{"compound": "CoSi2", "system": "A step (close-packed, with a square microfacet) on the (111) surface, fluorite structure, unreconstructed, terrace ending in a whole Si-Co-Si layer, one layer high, from the vicinal (112) surface with terraces 8.7 Å wide, second lowest-energy edge termination in PBEsol at midway chemical potentials, whose least coordinated atom is Si with 5 neighbours, stoichiometric", "method": "r2SCAN+rVV10 on rescaled PBEsol geometries", "remark": "this method missed its lab check", "step formation energy E_step per unit cell along the step [meV]": 1217, "step formation energy β per unit length [meV/Å]": 324.3}